First-principles data

We ran GGA-PBEsol on CrNb3S6 (P6_322, no. 182) (no spin) and found that its volume is 16 Å³/atom. When Ta2O5 (Pmm2, no. 25) (-1.5% uniaxial strain along [010]) is calculated with GGA-PBEsol, the longest distance from O to its first shell of neighbours is 2.132 Å and the mean transverse strain is 0.321 %. When HfZrSe2Te2 (P2/m, no. 10) (-2.4% uniaxial strain along [001]) is calculated with revTPSS, the density of states within about 0.2 eV of the Fermi level is 0.159 states/eV per atom. We ran PBE0 on NaLiSO (P3m1, no. 156) and found that its theoretical band gap is 2.2 eV. When B2 ZrCo (Pm-3m) is calculated with GGA-PBE, the net magnetic moment is 0.5 μB/atom. When BaPbTi2O6 (Pmm2, no. 25) is calculated with GGA-PBE (remark: doubtful), the mean electron effective mass is 0.85 m_e. When TaMn2 (P63/mmc) (-3% biaxial strain in the (10-10) plane, other dimensions held) is calculated with GGA-PBEsol (remark: doubtful), the largest spin moment on one atom is 0.000 μB. We ran PET-OMat-S (machine-learned potential) on AuIn3 (P6_3/mmc, no. 194) (remark: doubtful) and found that its energy relative to the C2/m structure is 46.46 meV/atom. When Zn3SSe2 (Cmc21) (-3% biaxial strain in the (100) plane) is calculated with Stillinger-Weber (force field), the energy relative to the unstrained cell is 16.36 meV/atom and the mean in-plane stress, positive in tension is -4.176 GPa. When TiRh (P4/nmm, no. 129) is calculated with rSCAN, the density of states within about 0.2 eV of the Fermi level is 1.108 states/eV per atom and the mean Fermi velocity is 3.078 10⁵ m/s. When hexagonal La2O3 (P-3m1, no. 164) is calculated with GGA-PBEsol, the static dielectric constant is 26. Experiment gives La2O3 (P-3m1) a static permittivity of 30 (hexagonal). When BaPbSn2O6 (P4/mmm, no. 123) is calculated with GGA-PBE (remark: without LO-TO splitting), the highest zone-center phonon frequency is 681 cm-1. When YNiSn2O7 (Cmme, no. 67) is calculated with PBE+U, the largest spin moment on one atom is 1.280 μB. We ran PET-OMat-S (machine-learned potential) on BaAg2Al (R-3m, no. 166) and found that its volume is 27 Å³/atom. When SiGe (P3m1) is calculated with GGA-PBE, the volume is 22 Å³/atom. We ran SevenNet-l3i5 (machine-learned potential) on Sn4HfGe3 (P3m1) and found that its formation energy is 0.2 eV/atom. We ran r²SCAN on ordered Hf0.5Ti0.5N (P4/mmm, no. 123) (+1.6% uniaxial strain along [110], other dimensions held) and found that its density of states within about 0.2 eV of the Fermi level is 0.405 states/eV per atom, its mean Fermi velocity is 7.499 10⁵ m/s, its energy relative to the unstrained cell is 4.772 meV/atom and its uniaxial stress, positive in tension is 9.109 GPa. We ran GGA-PBEsol on Ni3Pt2Mn (P4/mmm, no. 123) and found that its volume is 12 Å³/atom. We ran rigid-ion Morse (force field) on Mn2ZrTiO6 (R3, no. 146) and found that its elastic constant C44 is 51.12 GPa, its Poisson's ratio (Hill average) is 0.294, its longitudinal speed of sound in a polycrystal is 6.888 km/s, its transverse speed of sound in a polycrystal is 3.720 km/s and its elastic Debye temperature is 541.0 K. We ran PBE+D4 on Rb6AuCuO2 (P-6m2) (+3.6% biaxial strain in the (0001) plane, other dimensions held) and found that its theoretical smallest direct gap is 0.925 eV. When Sn2PtS4Se2 (P3m1) (at 1 GPa) is calculated with PBE+D3(BJ) (remark: doubtful: the gap is so narrow that the bands may be crossed or inverted), the theoretical band gap is 0.1 eV. When CsSrCl3 (Cmcm) (-0.75% biaxial strain in the (100) plane) is calculated with PBEsol+D3(BJ) (remark: doubtful: it relaxed to a cell whose proportions differ from the given one's by over 8%), the theoretical band gap is 5.2 eV. We ran HSEsol on a 2D sheet of Sn2Ge2SSe3 (remark: doubtful) and found that its electron affinity is 3.2 eV. When WO2 (R3m, no. 160) is calculated with r2SCAN+rVV10, the formation energy is -2.1 eV/atom. Measurements on WO2 (P21/c) find a formation enthalpy of -562.8 kJ/mol.